* LuGdO3 (Pnma): r2SCAN wavenumber shift per unit pressure of the highest-lying mode 4.2 cm-1/GPa, −d ln ω_max/d ln V 1.03, minimum phonon Gruneisen parameter with a low-frequency cutoff of 50 cm-1 -5.3, elastic bulk modulus 157 GPa